| compound | symmetry | method | result |
|---|---|---|---|
| Cu2Au2Sn | P4/mbm | r²SCAN | EFG tensor eigenvalue Vzz for Cu 2.83 ×10²¹ V/m²; Cu-site field-gradient asymmetry parameter 0.71; modulus of the copper nuclear quadrupole coupling e²Qq/h 15.1 MHz; Cu NQR frequency ν_NQR (highest line) 8.13 MHz |
| trigonal Ga2In2MgBa | P-3m1, #164 | r²SCAN | modulus of the magnesium nuclear quadrupole coupling e²Qq/h 0.586 MHz; Mg NQR frequency ν_NQR (highest line) 0.176 MHz; EFG tensor eigenvalue Vzz for In 5.21 ×10²¹ V/m²; In-site field-gradient asymmetry parameter 0.00; modulus of the indium nuclear quadrupole coupling e²Qq/h 97.3 MHz; In NQR frequency ν_NQR (highest line) 16.2 MHz |
| monoclinic PuTl5Te4 | C2/m, #12 | r2SCAN+rVV10 | DOS effective mass md* of the conduction band 0.84 m0; NC (300 K) 1.9e+19 cm⁻³; energy difference from the first conduction band to the next with the same spin 0.29 eV; mh* 2.8 m0; hole DOS effective mass 3.2 m0; effective valence band density of states (300 K) 1.4e+20 cm⁻³ |
| hexagonal Sn2Pd4CaBa | P-6m2, #187 | r²SCAN | atomic volume 23.6 Å3/atom |
| monoclinic C32H24N2O2 | C2, #5 | r2SCAN+rVV10 | number of 2p electrons per nitrogen atom in filled states 3.1; centroid of the occupied N 2p PDOS (E_VBM = 0) -5.57 eV |
| monoclinic TiNa3Cl6 | P2_1/c, #14 | r2SCAN+U | shear modulus of elasticity 12.0 GPa; elastic modulus 31.1 GPa; Poisson ratio (ν) 0.29; theoretical density 2.38 g/cm^3; bulk modulus 24.9 GPa; universal elastic anisotropy (AU) 0.62 |
| hexagonal Nb2ZrB6 | P6/mmm, #191 | r²SCAN | imaginary dielectric function ε2 (interband only) at 3 eV 9.9; imaginary dielectric function ε2 (interband only) at 5 eV 9.4 |
| orthorhombic Ti3Zr | Pmmn, #59 | r²SCAN | number of 4d electrons per zirconium atom in filled states 3.3; DOS-weighted average of E − EF over occupied Zr 4d states -1.68 eV; number of 3d electrons per titanium atom in filled states 2.9; DOS-weighted average of E − EF over occupied Ti 3d states -1.34 eV |